Computed values

Compound	Symmetry	Case	Theory	Remark	Result
Zn8AlGa	C2/m	biaxial ε∥ = -1%, (001) plane	r²SCAN+D4	doubtful	ΔE vs. the undeformed cell 1.426 meV/atom
CrCo2Ge	P4/mmm	biaxial ε∥ = -1.6%, (110) plane	PET-OMat-S (machine-learned potential)	-	ΔE vs. the undeformed cell 4.166 meV/atom; direction-averaged in-plane stress σip (positive for tension) -3.419 GPa
SnSc6Te10	R-3m	biaxial ε∥ = -1.5%, (0001) plane	rVV10	-	ΔE vs. the undeformed cell 3.513 meV/atom; direction-averaged in-plane stress σip (positive for tension) -1.232 GPa
Hg3Bi2S2Cl8	C2/m	+1.6% biaxial strain in the (100) plane	PET-MAD-S 1.6+D3(BJ) (machine-learned potential)	-	ΔE vs. the undeformed cell 1.998 meV/atom; direction-averaged in-plane stress σip (positive for tension) 0.731 GPa
CrFe4Rh	F-43m	biaxial ε∥ = +1.5%, (001) plane	DFT-PBEsol	doubtful	ΔE vs. the undeformed cell 5.516 meV/atom; direction-averaged in-plane stress σip (positive for tension) 5.042 GPa
FePSe	P21/c	+1.5% uniaxial strain along [001], other dimensions held	DFT-PBEsol	-	ΔE vs. the undeformed cell 3.410 meV/atom; uniaxial tensile stress (negative in compression) 5.289 GPa
Zr2TaNbGe2	Immm	biaxially strained by +2.4% in the (001) plane, cell otherwise fixed	PET-OMAD-S (machine-learned potential)	-	ΔE vs. the undeformed cell 19.73 meV/atom; direction-averaged in-plane stress σip (positive for tension) 6.897 GPa
V8Au	I4/mmm	+2% uniaxial strain along [001], other dimensions held	MACE-MPA-0 (machine-learned potential)	-	ΔE vs. the undeformed cell 4.223 meV/atom; uniaxial tensile stress (negative in compression) 4.816 GPa